Q: What does r2SCAN+rVV10 give for the 2D heterostructure MoSeS/WSe2?
A: The adhesion energy is 17.6 meV Å⁻², the interlayer distance is 3.47 Å and the interface dipole potential step is 0.0895 eV.

Q: What does r2SCAN+rVV10 with HSE06 band edges give for I4122 CdAs2 (100) deposited on P-3m1 La2O3 (01-11)?
A: The valence band offset (CdAs2 relative to La2O3) is 2.69 eV and the conduction band offset (CdAs2 relative to La2O3) is -1.67 eV.

Task: estimate the r2SCAN+rVV10 result for 2L-Cr3Se4 (remark: this method failed a lab check: work of separation).
Answer: interfacial work of separation 0.372 J/m²

Task: estimate the r²SCAN result for the interface between ScSi and Ga2AsP (001).
Answer: specific interface energy γ_i 0.204 J/m²

Q: What does r2SCAN+rVV10 give for a film of F-43m BeTe (111)A on Cmcm La3TaO7 (110), lattice match 3?
A: The separation work is 1.63 J/m², the shortest interatomic distance across the interface is 1.50 Å and the interfacial dipole energy is 2.41 eV.

Q: What does r2SCAN+rVV10 give for a film of Pnnm NiSb2 (110) on Im-3m W (110)?
A: The separation work is 3.38 J/m², the shortest interatomic distance across the interface is 2.58 Å and the contact potential V_c is -0.281 eV.

Q: What does HSE06 with spin–orbit coupling give for Zn0.125Cd0.875S0.125Se0.875/CdS on InP(001)?
A: The conduction band offset (CdS relative to Zn0.125Cd0.875S0.125Se0.875) is 0.0454 eV, the valence band offset (Zn0.125Cd0.875S0.125Se0.875 relative to CdS) is 0.575 eV, the theoretical energy gap of Zn0.125Cd0.875S0.125Se0.875 is 1.47 eV and the theoretical energy gap of CdS is 2.09 eV.

Q: What does r2SCAN+rVV10 with HSE06 band edges give for the Fm-3m Al (111)/R3m Ga3PO7 (11-20) interface (remark: this method failed a lab check: a barrier's change between two metals on one substrate)?
A: The n-SBH is 1.05 eV and the p-SBH is 4.41 eV.

Q: What does r2SCAN+rVV10 give for a film of Pm-3m Ni3Si (100) on C2/m Y2Si2O7 (110)?
A: The shortest interatomic distance across the interface is 1.92 Å and the interfacial dipole energy is 1.55 eV.

Q: What does r2SCAN+rVV10 give for a film of P6/mmm NdGa2 (10-11) on Pbca PdS2 (001)?
A: The shortest interatomic distance across the interface is 2.24 Å and the interfacial dipole energy is -0.957 eV.

Task: estimate the r2SCAN+rVV10 with HSE06 band edges result for P63mc AlN (10-10) deposited on R-3m RbTbS2 (10-11) (remark: 4f levels left out).
Answer: valence band offset (AlN relative to RbTbS2) -0.797 eV and conduction band offset (AlN relative to RbTbS2) 1.72 eV

Q: What does r2SCAN+rVV10 with HSE06 band edges give for Sn-terminated orthorhombic perovskite-structured CaSnO3 (010) covered by Ir (111)?
A: The n-SBH is 1.85 eV.